* orthorhombic Ba2 O3 Sr1 (space group Immm), -1.5% uniaxial strain along [010]: SevenNet-0 (machine-learned potential) strain-induced change in total energy 1.335 meV per atom, uniaxial stress (+ tensile, − compressive) -1.416 GPa
* M-type lutetium tantalate, -1.5% uniaxial strain along [001]: DFT (PBEsol) strain-induced change in total energy 2.394 meV per atom, uniaxial stress (+ tensile, − compressive) -4.338 GPa